Calculated properties

compound	space group	case	theory	remark	result
amorphous phase of In-Ga-Zn-O with 1:3:6 cation stoichiometry	-	O atom (neighbours Ga at 1.90 Å (which has 4 O), Zn at 1.99 Å (4 O), Zn at 2.07 Å (4 O), Zn at 2.10 Å (4 O); 2.2 Å from the defect) at an O vacancy (charge +2; the missing O was bonded to 2 Ga and 1 Zn; nearest metals Ga at 2.0 Å, Zn at 2.5 Å, Zn at 3.1 Å, Ga at 3.2 Å and Zn at 3.4 Å)	r2SCAN with half a core hole	such values missed their lab check; a learned potential made the glass; includes a lasting rearrangement of the glass	E_onset(with defect) − E_onset(without defect) for the same atom's O K-edge absorption 0.33 eV; O K-edge absorption centroid shift relative to the same atom without the defect -0.40 eV
Σ3 (22-1)/(001)[1-10] asymmetric tilt grain boundary in fcc Cu	-	uniaxially strained along the GB normal at 0 K with no lateral relaxation, 42-site bicrystal, minimum width 2.5 Å, GB spacing 13 Å	r²SCAN	not checked against measurements; too small to tell from the scatter between runs	change in the ideal tensile strength from the weaker perfect grain's (that being pulled the same way in its smallest cell) -7.1 %
N in place of one Sc atom in the top plane of the Sc-terminated ScSi(010) surface	-	axes c < a < b, N relaxes off the site	BEEF-vdW on rescaled rev-vdW-DF2 geometries	the same calculation in rev-vdW-DF2 missed its lab check on pure metals; metastable, as the impurity lies lower away from the site; reference state: run without spin, though it may be magnetic; reference state: metastable, as the impurity lies lower away from the site	segregation energy ΔE_seg referenced to a like site 4.8 Å beneath the surface (negative values favour this site) -1.44 eV
GaN	P63mc	interstitial O at the threading mixed (a+c) dislocation, Burgers vector 1/3⟨11-23⟩, line along [0001], glide plane (1-100), lowest core structure found, one defect per 10.4 Å of line	HSE06 on r2SCAN geometries	the same calculation in r2SCAN missed its lab check in Si; the core shifts or is rebuilt, so it depends on the defects' spacing; may not be converged with the cell's size; the clean core glided as it trapped holes	defect–dislocation binding energy at E_F = E_V + 1 eV, positive for attraction 3.91 eV; defect–dislocation binding energy at E_F = E_V + 2.79 eV, positive for attraction 4.96 eV
CuInP2Se6 monolayer, CuInP2S6 structure type	-	biaxially strained by -2%, polar distortion removed, polar-phase cell retained	r²SCAN	not checked against measurements	energy measured from the polar state 99.28 meV per 10-atom cell
non-crystalline In-Zn oxide of metal composition In:Zn = 1:2	-	H atom (neighbours Zn at 1.68 Å (which has 3 O), Zn at 1.74 Å (4 O), In at 1.95 Å (3 O); nearest O at 2.49 and 2.65 Å) at an O vacancy with two H 4.1 and 4.2 Å away (charge 0; as two H on metals; the missing O was bonded to 4 In; the metals nearest to the vacant site are In at 2.3 Å, In at 2.6 Å, In at 2.6 Å, In at 2.8 Å and Zn at 3.0 Å)	LAK on r2SCAN geometries	such values missed their lab check, which had only other elements; a learned potential made the glass	²H QCC (C_Q) -0.057 MHz; quadrupolar asymmetry parameter η_Q 0.22
AlN	-	Ga substitutional on Al neighboring a missing N atom, net magnetization 0 μB (q = +3), 1 μB (q = +2)	HISS	-	ΔQ in the one-dimensional configuration coordinate diagram (+3/+2) 2.91 amu^½ Å; maximum ionic displacement between the +3 and +2 charge states 0.25 angstrom
clean RuAl(110) surface	-	ordered monolayer of the thiol C11H22S (R-SH → RS* + ½ H2, R = undec-10-enyl), 3.99 × 10¹⁴ molecules/cm², 1 per cell	BEEF-vdW on rev-vdW-DF2 geometries	not checked against measurements; r2SCAN+rVV10's magnetism here may be an artefact	energy change per molecule on reaction of the gas with the uncoated surface (negative if energy is released) -2.48 eV; substrate workfunction (WF) before SAM deposition 4.91 eV
gaseous C2F3I	-	name: trifluoroiodoethylene	binary-encounter-Bethe (BEB) theory on G0W0 levels//ωB97X-D3(BJ)	not checked against measurements	k_ion (Maxwellian electrons, k_BT = 2 eV) 2.8e-16 m³/s; k_ion (Maxwellian electrons, k_BT = 3 eV) 2.2e-15 m³/s; k_ion (Maxwellian electrons, k_BT = 5 eV) 1.4e-14 m³/s; k_ion (Maxwellian electrons, k_BT = 10 eV) 7.2e-14 m³/s
reaction Ir(C2H4)2(acac)* → Ir(CH3C(O)CC(CH3)O)(C2H4)2* + H* on Ir(111) precovered with 11.2 Al per nm²	-	1.61 nm² cell, acac: acetylacetonate	r2SCAN+rVV10//rev-vdW-DF2	the same calculation in rev-vdW-DF2 missed its lab check on clean surfaces' barriers; the barrier may be too high, as the path starts above the reactants' lowest state; the surface itself rearranges; the search may have missed a lower arrangement of the layer; the clean surface's value is doubtful; it binds differently on the clean surface	transition-state energy relative to that on the clean surface, both referenced to the gas phase 0.14 eV
gaseous NiH(iPr-amd)⁺	-	quartet, cation of: (N,N'-diisopropylacetamidinato)hydridonickel	ωB97X-D3(BJ)	a ground state's spin is unsure	zero-point energy correction 6.828 eV
4H-SiC	-	P substitutional on C neighboring Si on the C site, 4H polytype, charge +1, on the C site with 4 Si at 1.88 to 1.90 Å and the C site with 4 Si at 1.89 Å, atom: C with 4 Si at 1.87 to 1.91 Å, 3.1 Å from the defect	r2SCAN ΔSCF	such values missed their lab check	C 1s XPS chemical shift vs. the equivalent site in the defect-free crystal 0.47 eV; C 1s core-level binding energy shift relative to the average over C sites in the perfect crystal 0.50 eV; initial-state contribution to the C 1s core-level shift relative to the same site in the perfect crystal 0.52 eV; ΔE_B(C 1s) due to final-state effects (vs. the same site in the pristine host) -0.05 eV
non-crystalline In-Zn oxide of metal composition In:Zn = 1:1	-	O atom (neighbours Zn at 1.90 Å (which has 4 O), Zn at 1.91 Å (4 O), Zn at 1.94 Å (4 O), Zn at 2.36 Å (5 O)), sample 5, generated by quenching, no defect introduced, smeared by 1 eV, energy axis anchored to the peak position measured for ZnO	r2SCAN with a full core hole	such values missed their lab check; a learned potential made the glass	oxygen K-edge photoabsorption onset (defined by σ reaching 0.25 Mb) 532.05 eV; E_centroid (O K-edge XAS, 528–548 eV) 538.76 eV; X-ray absorption peak energy E_p (O K edge, 1st of 4 peaks) 534.7 eV; energy of the 2nd of 4 peaks in the O K-edge XANES 538.4 eV; O K-edge XANES peak position (peak 3 of 4) 541.3 eV; location of the 4th of 4 maxima in the O K-edge absorption cross-section 544.8 eV
non-crystalline Ga-Zn oxide of metal composition Ga:Zn = 1:2	-	Zn atom (with a share of the trapped electrons; neighbours O at 1.95, 1.96 and 2.07 Å; nearest metal Zn at 2.45 Å; 1.98 Å from the defect) at an O vacancy holding one H (charge -1; as H on metal; the missing O was bonded to 1 Ga and 3 Zn; nearest metals Zn at 1.7 Å, Ga at 1.9 Å, Zn at 1.9 Å, Zn at 2.0 Å and Zn at 3.5 Å)	LAK ΔSCF on r2SCAN geometries	not checked against measurements; a learned potential made the glass; it may ionize in a larger cell; metals trap two of the electrons, and in HSE06 such forms are almost never as stable as charge +1; without the cell's charged background, about 0.2 eV higher per unit of positive charge	XPS chemical shift ΔE_b of the Zn 2p level relative to its mean in the defect-free film -0.49 eV
Si vacancy near the interface between SiO2 and relaxed Si0.5Ge0.5(001)	-	in the Si0.5Ge0.5, 3.3 Å away from interface 2, site bonded to 2 germanium and 2 silicon atoms	HSE06	one site in one model; a nearby site is lower; a lower state of another sort isn't counted; this method missed its lab check	energy of the -1/-2 transition level relative to the valence-band edge of Si0.5Ge0.5 0.80 eV; thermodynamic transition level (-1/-2), energy below the conduction band edge of Si0.5Ge0.5 0.13 eV; ε(-1/-2) − E_VBM, a-SiO2 5.06 eV; CTL (-1/-2) depth below the a-SiO2 CBM 2.41 eV
amorphous In-Ga oxide (In:Ga = 1:2)	-	O atom (bonded to 2 In and 1 Ga; 2.91 Å from the defect) at an O vacancy holding two H (charge +2; as one H on metal and a hydroxyl; the missing O was bonded to 2 In and 1 Ga; nearest metals Ga at 1.9 Å, In at 2.7 Å, Ga at 3.0 Å, Ga at 3.2 Å and In at 3.4 Å)	r²SCAN	not checked against measurements; a learned potential made the glass; without the cell's charged background, about 0.2 eV higher per unit of positive charge; with the core hole its sign may differ	initial-state ΔBE(O 1s) vs. the O mean in the defect-free film 0.06 eV; initial-state O 1s core-level binding energy shift relative to the same atom in the defect-free structure 0.19 eV